Computed values

Q: What does HSE06 hybrid DFT give for the (100) surface of Ca4O(PO4)2 [P21] (ending in Ca over CaO, 2 O and O, from the bulk band edges)?
A: The ionisation energy is 5.8 eV.

Task: estimate the r2SCAN meta-GGA result for a (10-10)-oriented surface of trigonal SnB<sub>2</sub>O<sub>3</sub>F<sub>2</sub> [P31m] (outermost layer a half-occupied layer of SnO, subsurface BF, from the bulk band edges).
Answer: ionisation energy 6.7 eV

Task: estimate the HSE06 hybrid DFT result for the (01-1) surface of C12H12Br2N2Zn [P-1] (ending in Br over H, H (out of 3 H), half a plane of C, C, ZnH (out of ZnCH2), N, H, CBr, CH2 (out of CH3) and 2 C, from the bulk band edges).
Answer: ionisation energy 7.4 eV

Task: estimate the r2SCAN+rVV10 result for a (101)-oriented surface of chalcopyrite copper gallium ditelluride (outermost layer Cu, subsurface Te, from the bulk band edges).
Answer: ionisation energy 4.7 eV

Q: What does r2SCAN meta-GGA give for the (001) surface of CuAlGeS4 [I-4] (ending in 2 S over CuAl, from the bulk band edges)?
A: The ionisation energy is 6.1 eV.

Task: estimate the r2SCAN+rVV10 result for the (0001) surface of Pd3P2S8 [P-3m1] (ending in S over P, from the bulk band edges).
Answer: ionisation energy 6.5 eV

Task: estimate the r2SCAN+rVV10 result for a (001)-oriented surface of triclinic AgBSe<sub>2</sub> [P-1] (outermost layer Se, subsurface Se and B, from the bulk band edges).
Answer: ionisation energy 5.5 eV

Q: What does r2SCAN meta-GGA give for a (100)-oriented surface of sinoite (disilicon dinitride oxide) (outermost layer a half-occupied layer of O, subsurface Si, from the bulk band edges)?
A: The ionisation energy is 10.6 eV.

Task: estimate the r2SCAN meta-GGA result for a (11-2)-oriented surface of monoclinic AgSnVO<sub>5</sub> [C2/c] (outermost layer O, subsurface O and AgVO, from the bulk band edges).
Answer: ionisation energy 7.5 eV

Task: estimate the HSE06 hybrid DFT result for a (001)-oriented surface of orthorhombic Ba<sub>2</sub>SrO<sub>3</sub> [Immm] (outermost layer Ba, subsurface O, from the bulk band edges).
Answer: ionisation energy 3.5 eV

Q: What does HSE06 hybrid DFT give for a (011)-oriented surface of orthorhombic RbGd<sub>2</sub>CuSe<sub>4</sub> [Cmcm] (outermost layer Se, subsurface Rb and Gd, from the bulk band edges)?
A: The ionisation energy is 4.4 eV.

Q: What does HSE06 hybrid DFT give for a (102)-oriented surface of high-temperature Ru<sub>2</sub>Ge<sub>3</sub> (outermost layer Ge, subsurface Ge and Ge, from the bulk band edges)?
A: The ionisation energy is 4.4 eV.

Q: What does r2SCAN meta-GGA give for a (001)-oriented surface of H-lanthanum orthoborate [P2<sub>1</sub>/m] (outermost layer 2 O, subsurface La, from the bulk band edges)?
A: The ionisation energy is 5.8 eV.

Q: What does HSE06 hybrid DFT give for the (001) surface of ZnMoO4 [P2/c] (ending in O over O and ZnMo, from the bulk band edges)?
A: The ionisation energy is 9.1 eV.

Task: estimate the HSE06 hybrid DFT result for a (110)-oriented surface of defect zinc blende Si<sub>3</sub>P<sub>4</sub> (outermost layer a half-occupied layer of SiP<sub>2</sub>, subsurface P, from the bulk band edges).
Answer: ionisation energy 5.8 eV

Q: What does HSE06 hybrid DFT give for a (100)-oriented surface of cubic ordered In<sub>0.875</sub>Ga<sub>0.125</sub>P [F-43m] (outermost layer a half-occupied layer of In, subsurface 4 P, from the bulk band edges)?
A: The ionisation energy is 5.0 eV.

Q: What does HSE06 hybrid DFT give for a (011)-oriented surface of orthorhombic Cs<sub>3</sub>HgBr<sub>5</sub> [Pnma] (outermost layer Br, subsurface Br and Hg, from the bulk band edges)?
A: The ionisation energy is 7.2 eV.

Q: What does r2SCAN meta-GGA give for a (001)-oriented surface of orthorhombic PbIn<sub>2</sub>S<sub>4</sub> [Pnma] (outermost layer S, subsurface PbS, from the bulk band edges)?
A: The ionisation energy is 6.1 eV.

Q: What does HSE06 hybrid DFT give for a (101)-oriented surface of monoclinic diantimony trisulfide [P2<sub>1</sub>/m] (outermost layer S, subsurface Sb, from the bulk band edges)?
A: The ionisation energy is 5.4 eV.

Task: estimate the HSE06 hybrid DFT result for a (100)-oriented surface of orthorhombic Sr<sub>2</sub>YInS<sub>5</sub> [Cmc2<sub>1</sub>] (outermost layer Sr<sub>2</sub>YInS<sub>5</sub>, subsurface Sr<sub>2</sub>YInS<sub>5</sub>, from the bulk band edges).
Answer: ionisation energy 5.7 eV

Q: What does HSE06 hybrid DFT give for the (100) surface of BaAl2Te4 [P4/nbm] (ending in 2 Te over BaAl2, from the bulk band edges)?
A: The ionisation energy is 5.9 eV.

Q: What does r2SCAN meta-GGA give for a (110)-oriented surface of monoclinic KAu(SO<sub>4</sub>)<sub>2</sub> [C2/c] (outermost layer K, subsurface 2 O, from the bulk band edges)?
A: The ionisation energy is 6.9 eV.

Q: What does r2SCAN+U give for a (010)-oriented surface of orthorhombic manganese(II) orthogermanate [Pbam] (outermost layer O, subsurface Mn, from the bulk band edges)?
A: The ionisation energy is 4.8 eV.

Q: What does HSE06 hybrid DFT give for a (10-10)-oriented surface of NiAs-type beryllium selenide (outermost layer Se, subsurface 2 Be, from the bulk band edges)?
A: The ionisation energy is 6.0 eV.

Task: estimate the HSE06 hybrid DFT result for a (210)-oriented surface of cubic Cd<sub>3</sub>BeSe<sub>4</sub> [P-43m] (outermost layer Se, subsurface 2 Cd, from the bulk band edges).
Answer: ionisation energy 6.4 eV

Task: estimate the r2SCAN meta-GGA result for a (130)-oriented surface of orthorhombic BaAl<sub>2</sub>Si<sub>3</sub>O<sub>4</sub>N<sub>4</sub> [Cmc2<sub>1</sub>] (outermost layer AlON<sub>2</sub>, subsurface Si, from the bulk band edges).
Answer: ionisation energy 6.0 eV

Task: estimate the r2SCAN+rVV10 result for a (100)-oriented surface of monoclinic SrAs<sub>2</sub>O<sub>4</sub> [C2] (outermost layer 2 As, subsurface 2 O, from the bulk band edges).
Answer: ionisation energy 6.1 eV

Q: What does HSE06 hybrid DFT give for a (010)-oriented surface of orthorhombic Ba<sub>2</sub>MgBiSb [Cmc2<sub>1</sub>] (outermost layer Ba, subsurface Bi, from the bulk band edges)?
A: The ionisation energy is 3.2 eV.

Q: What does HSE06 hybrid DFT give for a (102)-oriented surface of tetragonal zinc platinocyanide [P4<sub>2</sub>/mcm] (outermost layer N (out of CN), subsurface C (out of CN) and CN, from the bulk band edges)?
A: The ionisation energy is 8.2 eV.

Task: estimate the HSE06 hybrid DFT result for a (111)-oriented surface of vacancy-ordered double perovskite rubidium hexabromopalladate(IV) (outermost layer RbBr<sub>3</sub>, subsurface Pd, from the bulk band edges).
Answer: ionisation energy 6.8 eV

Task: estimate the r2SCAN meta-GGA result for the (001) surface of Ba2Cu(PO4)2 [C2/m] (ending in O over O and Ba, from the bulk band edges).
Answer: ionisation energy 5.8 eV

Task: estimate the HSE06 hybrid DFT result for a (010)-oriented surface of orthorhombic ordered Mg<sub>0.5</sub>Zn<sub>0.5</sub>S [Pna2<sub>1</sub>] (outermost layer MgZnS<sub>2</sub>, subsurface MgZnS<sub>2</sub>, pattern: 2 of 2 that end so, from the bulk band edges).
Answer: ionisation energy 7.0 eV